Simulation summary

Zn₂Au₂La in I4/mmm, #139 (+1.5% uniaxial strain along [001], other dimensions held) was studied in HSE06, where its computed band gap equals 0.0 eV.
Sn2Pb2S2TeSe in Pm was studied in HSE06, where its computed band gap equals 1.0 eV.